## gaseous SbCl2(NEt2)⁻, doublet, anion of: dichloro(diethylamido)antimony
ωB97X-D3(BJ) results
charge on the Sb atom from Hirshfeld population analysis (HPA): 0.24 e
least positive Hirshfeld partial charge among the chlorine atoms: -0.46 e
most positive Cl net atomic charge by Hirshfeld partitioning: -0.45 e
q$_{Hirshfeld}$(NEt2): -0.33 e
Hirshfeld ρ$_{s}$(Sb): 0.78
lowest Hirshfeld spin population on a single Cl atom: 0.04

## H_i defect in amorphous In-Al oxide, cation ratio In:Al = 2:1, mean across sites
r2SCAN results
remark: a learned potential made the glass; not checked against measurements; in r2SCAN it would probably ionise first at some sites
lowest E$_{m}$ for one H jump from metal to metal, charge -1: 0.80 eV

## the reaction Ni(EtCp)2* + H* → Ni(EtCp)* + EtCpH* on Al-terminated Ni2Al3(10-11), EtCpH: 1-ethylcyclopentadiene
harmonic transition-state theory on rev-vdW-DF2 results
remark: this method missed its lab check on barriers; the path may rise further; only an estimate, as no saddle converged
log10(k$_{f}$/s⁻¹) at 200 °C, per site at unit coverages: 2.0
log10(k$_{f}$/s⁻¹) at 300 °C, per site at unit coverages: 3.9
log10(k$_{f}$/s⁻¹) at 400 °C, per site at unit coverages: 5.2
log10 of the reverse rate constant in s⁻¹ at 300 °C, per site at unit coverages: -20.7

## SiO$_{2}$(101) (α-cristobalite, 4.9 single silanols/nm²), band of the bend of OH bonded to Si (mixed with the Si-O stretch of OH bonded to Si; motion of the slab's own bonds; 3 modes per cell) at the reacting site before the step O-H* + Hf(OMe)4 → O-Hf(OMe)3* + MeOH, cell area 1.6 nm²
r²SCAN+rVV10 results
contribution of the assigned motion to the band: 60 %

## tetragonal Al2 Cu1 [I4/mcm], C16 phase, under uniaxial tensile stress along [001]
PBEsol results
remark: the same calculation in r2SCAN missed its lab check; the structure may change to another form before the highest stress; the functionals may not fail in the same way
ideal strength in tension (first peak of the true stress vs. strain curve): 8.38 GPa

## OH-terminated m-HfO$_{2}$(001) (7.6 bridging OH nm⁻²), C atom (in C8H26N4Zr; bonded to 3 H and N; one of 8 alike) of reacted Zr(NMe2)4 (turned into C8H26N4Zr (with H2 from the slab, on O)), surface coverage 0.95 nm⁻²
HSE06 ΔSCF on r²SCAN+rVV10 geometries results
remark: not checked against measurements; other products may be lower
C 1s CLS relative to gas-phase Zr(NMe2)4 reference (C bonded to 3 H and N, mean over 8 atoms): 0.42 eV

## Nb_6 cluster on hydroxylated α-Al$_{2}$O$_{3}$(0001) with 15.3 bridging OH groups per nm², lowest-energy structure found, unreacted with the surface
PBEsol results
remark: the same calculation in r2SCAN+rVV10 missed its lab check; may include a change of the surface itself; rests on an intact structure that is metastable against reacting with the surface; the program warned about an electronic state
E$_{b}$ = (E$_{slab}$ + n E$_{atom}$ − E$_{cluster}$/slab)/n: 5.13 eV

## HfF$_{4}$(100) surface with one added formula unit of HfF$_{4}$, ligand transfer F* + Sn(acac)2 → acac* + SnF(acac), which hands acac to the added Hf atom (originally bonded to 6 F), 1.52 nm² surface cell
RPBE//r²SCAN+rVV10 results
remark: not checked against measurements
most strongly bound state energy found, relative to the isolated reactants: -0.88 eV
ΔE$_{r}$ from the lowest-energy bound state found to the separated products: 0.14 eV

## sinoite (Si$_{2}$N$_{2}$O), phosphorus-on-silicon substitution, spin magnetic moments of 0 and 1 μB in charge states +1 and 0, respectively
HSE06 + one-dimensional multiphonon theory results
remark: one charge is never the lowest (negative U); from an extrapolated curve; other routes probably dominate; such values missed their lab check badly, and real capture can be far faster
direct nonradiative multiphonon electron capture cross section at T = 300 K, initial charge state +1: 4.1e-15 cm²
direct nonradiative multiphonon electron capture cross section at T = 150 K, initial charge state +1: 1.7e-15 cm²
direct nonradiative multiphonon electron capture cross section at T = 450 K, initial charge state +1: 8.4e-15 cm²
C$_{n}$ (300 K, direct multiphonon capture, defect charge q = +1 before capture): 7e-08 cm³/s
apparent activation energy for thermally activated electron capture, from σ$_{n}$(T) near 300 K, capture at charge +1: 0.05 eV

## SiO$_{2}$/strained-Si$_{0.5}$Ge$_{0.5}$(001) (in-plane lattice constant of Si), Si dangling bond (backed by three O) (charge 0; spin moment 1 μB; 3.2 Å into the amorphous SiO2 from the interface; nearest its centre are Si at 0.0 Å, O at 1.6 Å and O at 1.6 Å) in a stack
PBEsol on HSE06 geometries results
remark: atoms' shifts narrowly missed their lab check; one small model of the interface; the alloy is an ordered stand-in
initial-state Si 2p XPS shift produced by the defect at a single atomic site 0.0 Å from its center: 0.22 eV
average initial-state O 1s BE shift due to the defect for 3 atoms 1.6 Å from its center: 0.11 eV
average initial-state Si 2p BE shift due to the defect for 3 atoms 3.1 Å from its center: 0.01 eV
initial-state O 1s XPS shift produced by the defect at a single atomic site 3.2 Å from its center: 0.07 eV
initial-state O 1s XPS shift produced by the defect at a single atomic site 3.5 Å from its center: 0.01 eV
defect-induced initial-state O 1s binding-energy shift for one atom 3.6 Å from the defect center (lower-valued of 2 site types at that distance): -0.01 eV

## β-Si3N4(0001) with 6.0 NH2 and 6.0 NH per nm², reaction N-H* + GeH4 → N-GeH3* + H2 (first ligand exchange), 1.50 nm² cell
HSE06-D3(BJ)//r²SCAN+rVV10 results
theoretical thin-slab band gap with surface states for the starting surface: 4.14 eV
position of the slab's highest filled level on the vacuum scale prior to the reaction step: -4.86 eV
lowest unoccupied orbital energy of the unreacted slab on the vacuum scale: -0.73 eV
theoretical thin-slab E$_{g}$ at the TS including surface states: 3.85 eV
theoretical HOMO–LUMO gap of the thin slab after reaction (including surface states, any gaseous by-product removed): 4.22 eV
highest occupied level of the slab relative to the vacuum level after the reaction and removal of any gaseous product: -5.04 eV

## SiH$_{4}$(ads) → SiH$_{3}$(ads) + H(ads) on acetylacetonate-covered Ir(111) (1.9 ligands/nm²), 1.61 nm² cell, acac: acetylacetonate
harmonic transition-state theory on RPBE//rev-vdW-DF2 results
remark: a bond is so stretched that an adsorbate may be little more than its pieces; the path may rise further; only an estimate, as no saddle converged
log10 of the reverse rate constant in s⁻¹ at 300 °C, per site at unit coverages: -4.4

## Si, carbon–platinum defect pair (C$_{\mathrm{i}}$–Pt$_{\mathrm{Si}}$), total magnetic moment 1 μB for q = +1 and 0 μB for q = 0, metastable configuration at q = 0
HISS results
remark: the same atoms are lower as another defect; this method missed its lab check
(0/+1) level relative to the valence band maximum: 0.63 eV
(0/+1) level's depth below the conduction band minimum: 0.79 eV

## cubic Hf1 N1 [Fm-3m], Ar$_{\mathrm{i}}$ migration, at the highest saddle point of the 3D migration path, Ar with 4 N and 6 Hf neighbors and host N off-site, while at the energy minimum Ar displaces one N and sits on its site
r2SCAN results
ħω_min of the three Ar normal modes (frozen host): 35 meV
intermediate ħω of the three localized Ar modes in a rigid host lattice: 37 meV
highest Ar vibrational frequency ħω in the rigid-lattice approximation: 42 meV

## HfO2 on Si(001), Si atom (bonded to 4 Si at 2.34 to 2.62 Å; 0.6 Å from the defect's centre; 4.2 Å into the Si from the interface) at a Si vacancy (charge 0; 4.6 Å into the Si from the interface) in a stack
HSE06 ΔSCF results
remark: atoms' shifts narrowly missed their lab check; one small model of the interface; atoms move off their sites; the defect has rebonded away from its first site; the frozen core made Si's shifts 12% too large in test molecules
Si 2p BE shift vs. the same atom without the defect: 0.59 eV

## 3C-SiC [F-43m], Ru on Si's site, 3C polytype, charge +1, spin 1/2, about D2d symmetry, nucleus: Si with 4 C at 1.88 to 1.89 Å, 5.35 Å from the atom with the most spin, mean of 4 alike
DD-PBE0 on HSE06 geometries results
remark: the isotropic part lacks core polarization
A$_{iso}$(²⁹Si): -1.15 MHz
axial spin-dipolar term b of the ²⁹Si A-tensor (A∥ = a$_{iso}$ + 2b): -0.31 MHz

## reaction Ru(dmbd)(CO)3* → Ru(dmbd)(CO)2* + CO* on Al-terminated RuAl(100) precovered with 1.9 CH3CH(CH2)CH3 per nm², 1.61 nm² cell, dmbd: 2,3-dimethylbutadiene
r²SCAN+rVV10//rev-vdW-DF2 results
remark: the same calculation in rev-vdW-DF2 missed its lab check on clean surfaces' barriers; the saddle has no imaginary mode on a rigid slab; any barrier to entering the layer is left out
saddle-point energy with respect to the gaseous reactant: -0.80 eV

## amorphous indium gallium zinc oxide with an atomic ratio of In:Ga:Zn = 1:3:2, O atom (bonded to 1 In, 1 Ga and 1 Zn; 3.14 Å from the defect) at an O vacancy (charge 0; the missing O was bonded to 2 In and 1 Ga; nearest metals In at 1.3 Å, In at 1.8 Å, Ga at 2.9 Å, Zn at 3.3 Å and Zn at 3.5 Å)
r2SCAN results
remark: not checked against measurements; a learned potential made the glass; with the core hole its sign may differ
initial-state oxygen 1s core-electron binding energy minus its mean value in the film without defects: -0.32 eV
initial-state contribution to the O 1s binding energy shift, referenced to the same atom with no defect present: 0.13 eV

## amorphous indium gallium zinc oxide with an atomic ratio of In:Ga:Zn = 2:3:1, Zn atom (bonded to 4 O; 2.67 Å from the defect) at interstitial H (charge +1; as a hydroxyl; nearest metals Ga at 2.5 Å, In at 2.6 Å, Zn at 2.7 Å, In at 2.8 Å and Ga at 2.8 Å)
LAK on r²SCAN geometries results
remark: such values missed their lab check; a learned potential made the glass
⁶⁷Zn quadrupole coupling constant (C_Q): 46.2 MHz

## Si$_{2}$H$_{6}$(ads) → 2 SiH$_{3}$(ads) on Mo(110) with 3.6 preadsorbed Br atoms per nm², surface cell area 1.12 nm²
RPBE//rev-vdW-DF2 results
remark: an adsorbate has partly split; it may split as it lands; the barrier may be far too high, as the path may not begin at the reactant's lowest pose; only an estimate, as no saddle converged
activation energy (E$_{a}$) relative to the adsorbed reactant state: 0.44 eV

## the gas-phase oxidative addition RhH(CO)3 + Si2H6 → RhH(SiH3)2(CO)3
transition-state theory with Eckart tunneling on PW6B95-D3(BJ)//ωB97X-D3(BJ) results
remark: the same calculation in ωB97M-V missed its lab check on rates; may be far slower at low pressure
log10 of the high-pressure-limit rate constant (cm³ molecule⁻¹ s⁻¹) at 100 °C: -17.0
log10 of the high-pressure-limit rate constant (cm³ molecule⁻¹ s⁻¹) at 200 °C: -16.4
log10 of the high-pressure-limit rate constant (cm³ molecule⁻¹ s⁻¹) at 300 °C: -16.1
log10 of the high-pressure-limit rate constant (cm³ molecule⁻¹ s⁻¹) at 400 °C: -15.8

## ZrF4 adsorbed on Al-terminated D023-ZrAl3(110)
rev-vdW-DF2 results
remark: this method missed its lab check on binding energies
free energy of adsorption with harmonic vibrational contributions at 200 °C and 10 Pa: -0.81 eV
free energy of adsorption with harmonic vibrational contributions at 300 °C and 10 Pa: -0.53 eV
free energy of adsorption with harmonic vibrational contributions at 400 °C and 10 Pa: -0.26 eV

## As1 Ga1, vacancy–tellurium defect pair (V$_{\mathrm{Ga}}$–Te$_{\mathrm{As}}$), charge -1, spin 1/2, about Cs symmetry, nucleus: Ga with 4 As at 2.45 to 2.48 Å, 2.45 Å from the atom with the most spin, mean of 2 alike
DD-PBE0 on HSE06 geometries results
remark: sensitive to the k-mesh; the isotropic part lacks core polarization
isotropic hf interaction constant a of ⁶⁹Ga: -23.4 MHz
anisotropic part (A∥ − a$_{iso}$)/2 of the ⁶⁹Ga hyperfine interaction: 5.38 MHz

## La$_{2}$Si$_{2}$O$_{7}$ glass, one He atom, at one cell's bottleneck, in a ring of 4 La and 4 O atoms, centred 1.65 Å from the nearest atom of the undisturbed glass, closest contact He to O 2.08 Å
r²SCAN on r²SCAN+rVV10 geometries results
remark: not checked against measurements; a learned potential made the glass; bonds of the glass change
E$_{TS}$ − E$_{gas}$ for permeation (TS: highest point of the easiest path through the glass, gas: free-gas reference state): 0.96 eV
diffusion activation energy E$_{D}$ (maximum along the most favourable pathway through the glass, measured from the most stable site): 0.78 eV